Computed values

crystal & space group & functional & remark & result \\
\hline
PtZrGe & F$\bar{4}$3m & r2SCAN & signs depend on the cell's orientation & EO coefficient r41 1.07 pm/V \\
Ca2NbO3N & Cmc21 & r2SCAN & signs depend on the cell's orientation & EO coefficient r33 15.6 pm/V; EO coefficient r13 4.00 pm/V; EO coefficient r23 2.25 pm/V; EO coefficient r51 2.10 pm/V; EO coefficient r42 0.93 pm/V \\